First-principles data

compound & symmetry & case & functional & remark & result \\
\hline
Mo–ring bond cleavage in Mo(cyclo[CCHCHCHCHCH])(C$_{6}$H$_{6}$)* on Mo(111) to give adsorbed Mo(C$_{6}$H$_{6}$) and adsorbed cyclo[CCHCHCHCHCH] & - & - & harmonic transition-state theory on optB88-vdW//rev-vdW-DF2 & the same calculation in rev-vdW-DF2 missed its lab check on barriers; an adsorbate's ring lies on the surface, and has nearly left its metal & 200 °C forward rate constant, log10(k/s⁻¹) 9.5; 300 °C forward rate constant, log10(k/s⁻¹) 10.0; 400 °C forward rate constant, log10(k/s⁻¹) 10.4 \\
CHCHCHCHCHCHO/Rh(100) adsorption system & - & - & optB88-vdW//rev-vdW-DF2 & the same calculation in rev-vdW-DF2 missed its lab check & formation energy referenced to gas-phase CH$_{4}$, H$_{2}$O and H$_{2}$ 4.57 eV \\
gas-phase formation of TaF$_{2}$I$_{3}$ and HI from TaFI$_{4}$ and HF by protonolysis & - & - & PW6B95-D3(BJ)//ωB97X-D3(BJ) & the same calculation in ωB97M-V missed its lab check on transition metals' reaction enthalpies & heat of reaction ΔH at 298 K -47.3 kJ mol⁻¹ \\
hafnium-doped cubic-phase SrTiO$_{3}$ (Pm-3m) (Hf on 3.7% of Ti sites, 6.2×10²⁰ Hf atoms per cm³) & - & periodic array of neutral dopants, at the undoped r2SCAN lattice, no spin-orbit coupling & r2SCAN & not checked against measurements; forms that distort the whole host were lower & shift of the valence band maximum on doping, referenced to the host atomic cores -0.015 eV; unfolded spectral weight of the valence band maximum 100 %; percentage contribution of hafnium to the valence band maximum (VBM) 0.0 %; doping-induced conduction band edge shift (aligned at the host cores) 0.020 eV; conduction-band-edge spectral weight after doping 89 %; hafnium character of the conduction band edge 0.3 % \\
amorphous Al$_{2}$O$_{3}$ with 7.2 F/nm² & - & ligand transfer F* + Al(C2H5)3 → C2H5* + AlF(C2H5)2, which hands C2H5 to a top Al atom (originally bonded to 2 O and 2 F), 1.11 nm² cell & r2SCAN+rVV10 & one patch of a glass that a learned potential made; the surface is metastable, as it has a lower form & new C–Al bond length in the product 1.94 Å \\
ordered Hf$_{0.5}$Zr$_{0.5}$O$_{2}$ & P2$_{1}$ & K replacing Hf, an ordered alloy & r2SCAN with HSE06 band edges + a polaron self-interaction correction & a charge may not be stable & no-phonon line energy for electron trapping by the defect in charge state -2 4.02 eV; E$_{rel}$ (e⁻ capture at q = -2) 1.39 eV; mean phonon energy E$_{ph}$ for capture of an electron by the -2 charge state 62 meV; lower bound on the electron–phonon coupling strength (Huang–Rhys S) for electron capture at defect charge -2 22.4; classical barrier height E$_{b}$ for radiationless electron capture at defect charge -2 1.24 eV; emission linewidth at 300 K for electron capture by the -2 charge state 0.76 eV \\
hydroxylated monoclinic ZrO2(-111), with 4.5 bridging OH per nm² & - & reaction O-Zr(NEtMe)3* + OH → O-Zr(NEtMe)2(OH)* + NEtMe (ligand's substitution by a radical; following O-H* + Zr(NEtMe)4 → O-Zr(NEtMe)3* + HNEtMe; the grafted Zr is bonded to two O of the surface), 1.33 nm² cell & rev-vdW-DF2//r2SCAN+rVV10 & not checked against measurements & reaction energy with both reactants and products at infinite separation -2.03 eV \\
layered hexagonal (held flat) AlN with O on 6.25% of the anion sites and compensating vacancies on 2.08% of the cation sites & - & clamped to the wurtzite phase's (0001) plane at +1% biaxial strain, Al47N45O3 cell & r2SCAN+rVV10 & not checked against measurements & lattice constant a 3.135 Å; c lattice parameter 4.327 Å \\
Ta$_{2}$N (tantalum nitride) & P$\bar{3}$m1 & freestanding 0.58-nm-diameter nanowire oriented along the [2$\bar{1}$$\bar{1}$0] direction, 6 atoms per repeat, as Ta4N2 & r2SCAN & magnetic here, unlike the bulk, perhaps spuriously & average relaxation-induced bond strain with respect to the ideal as-cut geometry -0.7 %; maximum transverse internuclear separation d$_{max}$ in the wire 4.6 Å \\
(V_O + 2H) defect near the interface of SiO$_{2}$ on the polar surfaces of GaN & - & 0.7 Å into the amorphous SiO2 from interface 1, the Ga face, (0001), of GaN against SiO2 & r2SCAN & one site in one model; shallow levels aren't counted & thermodynamically stable charge state for E$_{F}$ at the GaN valence band maximum 2 e; stable charge state for the Fermi level at the GaN conduction band minimum 0.00 e \\
bare Ni(111) & - & ordered monolayer of the carboxylic acid C7HF5O2 (R-COOH → RCOO* + ½ H2, R = pentafluorophenyl), 3.85 molecules per nm², 2 per cell & optB88-vdW on rev-vdW-DF2 geometries & not checked against measurements; noisy by about 0.05 eV & work function of the unfunctionalized surface 5.38 eV \\
clean Ge(100)-p(2×2) surface with asymmetric dimers & - & I atom (in I2Si; bonded to Si, and to Ge of the surface; one of 2 alike) of reacted SiI4 (split into I2Si (on Ge) and 2 × I (on Ge)), coverage 0.78 per nm² & HSE06 ΔSCF on r2SCAN+rVV10 geometries & its lab check passed, but had no case like this; other products may be lower & I 3d5/2 BE (vs. E$_{vac}$ of the adsorbate-free surface, one-point calibration to experiment) 624.54 eV \\
zinc-blende BP & - & Cr interstitial defect, neutral & PBEsol (partly with r2SCAN force constants) + T-matrix & not checked against measurements; from a small supercell, whose images affect the defect strongly & minimum resonant phonon-scattering frequency, sharp or broad, from the phase shifts δ(ω) 7.5 THz \\
RuO(OH)* → RuO$_{2}$* + H* on Al/Ru-terminated RuAl(110) & - & - & harmonic transition-state theory on rev-vdW-DF2 & this method missed its lab check on barriers & 200 °C forward rate constant, log10(k/s⁻¹) 5.4; 300 °C forward rate constant, log10(k/s⁻¹) 6.8; 400 °C forward rate constant, log10(k/s⁻¹) 7.8; log10 of the reverse rate constant in s⁻¹ at 300 °C, per site at unit coverages 4.5 \\
amorphous In-Ga oxide (In:Ga = 1:5) & - & O atom (bonded to 3 Ga; 3.07 Å from the defect) at an O vacancy (charge +2; the missing O was bonded to 3 Ga; nearest metals Ga at 1.9 Å, Ga at 1.9 Å, Ga at 2.0 Å, Ga at 3.5 Å and Ga at 3.6 Å) & HSE06 on r2SCAN geometries & such values missed their lab check; a learned potential made the glass & NQCC C_Q for ¹⁷O 6.31 MHz \\
gaseous Sc(NHMe)3 & - & name: tris(methylamido)scandium & binary-encounter-Bethe (BEB) theory on G0W0 levels//ωB97X-D3(BJ) & not checked against measurements & total electron-impact ionization cross section at 70 eV 22.2 Å²; total electron-impact ionization cross section at 100 eV 21.6 Å²; total electron-impact ionization cross section at 200 eV 17.1 Å²; total electron-impact ionization cross section at 500 eV 10.0 Å²; total electron-impact ionization cross section at 1000 eV 6.07 Å² \\
the aqueous cleavage of the Zr-O bond of Zr(OH)3-OZr(OH)3 (a cluster model of ZrO2) by H2O2 (keeping its O-O bond) & - & 3 further explicit waters, etchant at 1 mol/L, an alternative to the lowest path found, a path on which the metal first binds the new group & r2SCAN-D4/SMD//B3LYP-D4 & this method missed its lab check; the metal has fewer neighbors than in many solids, so may react far more easily than its film; the metal may hold too few waters; ωB97M-V's barriers on metals are below measured ones; forms with a further bridge, which can be much lower, were left out & Gibbs energy of activation at 25 °C taken as the largest increase from the reactants or any preceding minimum 51.9 kJ mol⁻¹ \\
gaseous As(NEtMe)2(OH) & - & name: bis(ethylmethylamino)(hydroxy)arsine & ωB97X-D3(BJ) & - & shortest central atom–ligand distance d(As–N) 1.819 Å; maximum As–N distance (central atom to ligand) 1.862 Å; internuclear separation R(As–O) 1.794 Å; N–As–N valence angle 96 deg; θ$_{min}$(N–As–O) 94 deg; max. bond angle N-As-O 104 deg \\
uncovered (110) surface of SnO$_{2}$ with the rutile structure & - & ordered monolayer of the alcohol C12H26O (R-OH → RO* + H*, R = dodecyl, H* on a surface anion), 3.11 molecules per nm², 2 per cell & r2SCAN+rVV10 on rev-vdW-DF2 geometries & this kind of calculation missed its lab check; sensitive to the slab's thickness; such changes were mostly too negative & WF shift vs. uncoated substrate (flat-band vacuum-level step) -1.22 eV \\
amorphous In-Ga-Zn oxide (In:Ga:Zn = 3:2:1) & - & O atom (bonded to 1 In, 1 Ga and 1 Zn; 3.98 Å from the defect) at an O vacancy holding one H (charge -1; as H on metal; the missing O was bonded to 2 In, 1 Ga and 1 Zn; nearest metals Zn at 1.8 Å, Ga at 2.0 Å, In at 2.2 Å, In at 2.6 Å and In at 3.3 Å) & r2SCAN & such values missed their lab check; a learned potential made the glass; it may ionize in a larger cell; metals trap two of the electrons, and in HSE06 such forms are almost never as stable as charge +1; includes a lasting rearrangement of the glass & NQCC C_Q for ¹⁷O 6.56 MHz; asymmetry parameter η of the electric field gradient tensor 0.52 \\
an interstitial O2 molecule in amorphous In2O3 & - & mean over sites beside voids & HSE06 (relaxed in HSE06) & a learned potential made the glass; not checked against measurements; it may sooner change its charge at most sites; a lower hop is often missed; one hop doesn't show how mobile it is; the sites that gave a value needn't be typical & lowest E$_{m}$ (single O$_{2}$ hop, q = 0) 1.42 eV \\
amorphous In-Ga-Zn-O (In:Ga:Zn = 2:3:1) & - & Ga atom (bonded to 4 O; 3.90 Å from the defect) at an O vacancy holding one H (charge +1; as H on metal; the missing O was bonded to 1 In, 1 Ga and 1 Zn; nearest metals In at 1.7 Å, Zn at 2.1 Å, Ga at 2.4 Å, In at 3.2 Å and In at 3.4 Å) & r2SCAN & such values missed their lab check; a learned potential made the glass; includes a lasting rearrangement of the glass & ⁷¹Ga quadrupolar coupling constant C_Q 20.1 MHz; asymmetry parameter η of the electric field gradient tensor 0.60 \\
β-Si3N4(0001) with 6.0 NH2 and 6.0 NH per nm² & - & C atom (in a molecule with no bond to the surface; bonded to 2 H and 2 C; one of 2 alike) of intact adsorbed Ru(EtCp)2, coverage 0.67 per nm² & HSE06 ΔSCF on r2SCAN+rVV10 geometries & not checked against measurements & core-level C 1s binding-energy shift (relative to C bonded to 2 H and 2 C in gaseous Ru(EtCp)2) -1.03 eV \\
h-BN-like bulk AlN (layers kept flat) with 18.8% of the cations replaced by Mg and 6.25% of the N atoms removed for charge compensation & - & stress-free, one quasi-random Al39Mg9N45 cell & r2SCAN+rVV10 & the same calculation in HSE06 missed its lab check & theoretical band gap E$_{g}$ (counting any defect levels) 0.8 eV \\
the reaction cyclo[C(O)CCH2CHCCCH2CH2]* + O* → cyclo[C(O)CCHCHCCCH2CH2]* + OH* on Ir(100) & - & - & harmonic transition-state theory on optB88-vdW//rev-vdW-DF2 & the same calculation in rev-vdW-DF2 missed its lab check on barriers & log10 of the forward rate constant in site⁻¹ s⁻¹ at 200 °C and unit coverages -0.4; log10 of the forward rate constant in site⁻¹ s⁻¹ at 300 °C and unit coverages 2.0; log10 of the forward rate constant in site⁻¹ s⁻¹ at 400 °C and unit coverages 3.7; log10 of the reverse rate constant in s⁻¹ at 300 °C, per site at unit coverages 1.0 \\
reaction Si$_{2}$H$_{6}$(a) + Br(a) → SiH$_{3}$SiH$_{2}$(a) + HBr(a) on Si-terminated (112) tetragonal WSi$_{2}$ precovered to 6.4 Br per nm² & - & 1.24 nm² cell & harmonic transition-state theory on r2SCAN+rVV10//rev-vdW-DF2 & the same calculation in rev-vdW-DF2 missed its lab check on clean surfaces' barriers; the surface itself rearranges; the layer rearranges into a higher form than its reference, and a lower one may exist; the layer has a lower arrangement that the search missed & log10 of the forward rate constant in site⁻¹ s⁻¹ at 200 °C and unit coverages -10.1; log10 of the forward rate constant in site⁻¹ s⁻¹ at 300 °C and unit coverages -6.2; log10 of the forward rate constant in site⁻¹ s⁻¹ at 400 °C and unit coverages -3.4 \\
B3 AlSb & - & Ag replacing Al & r2SCAN+rVV10 & - & d$_{min}$(Ag–Sb), q = 0 2.68 Å; off-center displacement of Ag (charge state 0) 0.02 Å; d$_{min}$(Ag–Sb), q = -1 2.66 Å; off-center displacement of Ag (charge state -1) 0.01 Å; d$_{min}$(Ag–Sb), q = -2 2.66 Å; off-center displacement of Ag (charge state -2) 0.01 Å \\
otherwise clean GaP(001)-(2×4) with mixed dimers & - & reaction AsH2C(CH3)3(g) + CH3* → AsHC(CH3)3* + CH4(g) (exchange with a surface group; the molecule's H atom bonds to the surface group's C atom, and the rest of the molecule stays on the surface) at a surface Ga atom, a neighbouring P bears H, 2.36 nm² cell & r2SCAN+rVV10 & its k-points omit Γ, so the gap may be too wide & E$_{LUMO}$ of the reacted slab vs. vacuum (any gas-phase product removed) -3.39 eV \\
amorphous InGaO_x (In/Ga = 2/1) & - & In atom (bonded to 6 O at 2.13 to 2.32 Å), defect-free, quenched sample 5 & HSE06 on r2SCAN geometries & such values missed their lab check, which had only other elements; a learned potential made the glass & quadrupole coupling constant C_Q of ¹¹⁵In 281 MHz \\
amorphous GaZnO_x (Ga/Zn = 1/1) & - & O atom (bonded to 3 Ga; 3.90 Å from the defect) at interstitial H (charge +1; as a hydroxyl; nearest metals Ga at 2.4 Å, Zn at 2.4 Å, Ga at 2.7 Å, Ga at 2.7 Å and Zn at 2.9 Å) & r2SCAN & such values missed their lab check; a learned potential made the glass; includes a lasting rearrangement of the glass & NQCC C_Q for ¹⁷O 5.52 MHz; asymmetry parameter η of the electric field gradient tensor 0.47 \\
hydroxylated anatase TiO$_{2}$(001) slab with 4.7 terminally bound OH per nm² of surface & - & surface Ti atom (bonded to 6 O; 1.5 Å below the adsorbate-free surface's top heavy atom) beside reacted NF3 (split into NO (with O from the slab, with no bond to the surface) and 3 × F (on Ti)), coverage 0.78 per nm² & r2SCAN on r2SCAN+rVV10 geometries & the real surface's full reconstruction is left out; other products may be lower & net Bader charge of the titanium atom in the ground state 2.35 e; Ti Bader charge (core-hole state, incl. hole charge) 2.15 e \\
clean (111) surface of Pt & - & reaction CCTBA → CO* + C11H10Co2O5* (dissociative adsorption), 1.07 nm² cell & r2SCAN+rVV10 & not checked against measurements; its electronic state is in doubt & binding energy before reaction (negative if bound) -2.96 eV; reaction energy relative to the separated reactants -3.30 eV; energy change from the separated reactants to the product, at the best site located -5.49 eV \\